Q: What does DFT (LDA) give for SiSSe in Pc?
A: The volume is 22.6 Å³/atom.